* scandium yttrium nitride (ScYN2) in P4/mmm, #123, (1 1 0)-oriented surface, 11.7 Å thick film: vdW-DF-C09 (remark: doubtful: it includes the strain energy of another functional's geometry) surface energy 1.33 J/m²
* intermetallic TaW(1 0 0) surface in Cmmm, #65, 8.1 Å thick film: DFT-r2SCAN (remark: doubtful: it includes the strain energy of another functional's geometry) surface energy 3.60 J/m²
* niobium tungsten oxide (NbWO4) in Cmmm, #65, (0 1 0)-oriented surface, 7.1 Å thick film: DFT-PBE surface energy 0.97 J/m²
* B1 MgSe(1 1 0) surface, 11.7 Å thick film: DFT-PBE surface energy 0.68 J/m²
* D0a Ni3Ta(1 0 0) surface, 4.2 Å thick film: EAM (force field) surface energy 2.08 J/m²
* intermetallic TiMo2(0 1 0) surface in Fmmm, #69, 6.9 Å thick film: DFT-PBE surface energy 2.48 J/m²
* CNNbZr(1 1 0) surface in P4/mmm, #123, 6.7 Å thick film: DFT-PBE (remark: doubtful: it includes the strain energy of another functional's geometry) surface energy 1.38 J/m²
* BrClK2(11-20) surface in R-3m, #166, 9.0 Å thick film: DFT-r2SCAN (remark: doubtful: it includes the strain energy of another functional's geometry) surface energy 0.27 J/m²
* intermetallic RhPd2(0001) surface in P-3m1, #164, 6.7 Å thick film: MACE-MPA-0 (machine-learned potential) surface energy 1.31 J/m²
* intermetallic AgAuPdSn(1 0 0) surface in Pmn21, #31, 9.4 Å thick film: rSCAN (remark: doubtful: it includes the strain energy of another functional's geometry) surface energy 0.73 J/m²
* As2Ga2InP(11-20) surface in P3m1, #156, 8.2 Å thick film: DFT-PBE surface energy 0.47 J/m²
* Th2S3-type O3Ti2(0 0 1) surface in Pnma, #62, 4.1 Å thick film: MACE-MPA-0 (machine-learned potential) surface energy 1.40 J/m²
* intermetallic IrAl3(11-20) surface in R-3m, #166, 8.6 Å thick film: DFT-r2SCAN surface energy 1.62 J/m²
* mercury telluride (HgTe) in F-43m, #216, (1 1 0)-oriented surface, 7.1 Å thick film: optB88-vdW (remark: doubtful: it includes the strain energy of another functional's geometry) surface energy 0.31 J/m²
* In3PAs2 in C2, (100) surface, 6.3 Å film: SCAN (remark: doubtful: it includes the strain energy of another functional's geometry) surface energy 0.67 J/m²
* rock-salt InSe(1 1 0) surface in Fm-3m, #225, 4.2 Å thick film: DFT-r2SCAN (remark: doubtful: it includes the strain energy of another functional's geometry) surface energy 0.33 J/m²
* monoclinic P2W(1 0 0) surface, 3.7 Å thick film: DFT-r2SCAN (remark: doubtful: it includes the strain energy of another functional's geometry) surface energy 1.58 J/m²
* platinum silicide (Pt2Si3) in P63/mmc, #194, (0001)-oriented surface, 12.1 Å thick film: PET-MAD-S 1.6 (machine-learned potential) surface energy 1.16 J/m²
* PbSSnTe(11-20) surface in R3m, #160, 8.6 Å thick film: DFT-PBE (remark: doubtful: it includes the strain energy of another functional's geometry) surface energy 0.16 J/m²
* W3Mo in Cmmm, (010) surface, 8.9 Å film: DFT-PBEsol surface energy 3.44 J/m²
* CuInSSe in Cc, (010) surface, 4.1 Å film: MACE-MPA-0+D3(BJ) (machine-learned potential) surface energy 0.54 J/m²
* monoclinic AlGaO3(1 0 0) surface, 5.9 Å thick film: DFT-PBEsol (remark: doubtful: it includes the strain energy of another functional's geometry) surface energy 0.94 J/m²
* rock-salt ClLi(1 1 0) surface in Fm-3m, #225, 20.0 Å thick film: RPBE (remark: doubtful: it includes the strain energy of another functional's geometry) surface energy 0.28 J/m²
* intermetallic Fe2CoNi(1 1 0) surface in P4/mmm, #123, 8.2 Å thick film: DFT-PBE surface energy 1.89 J/m²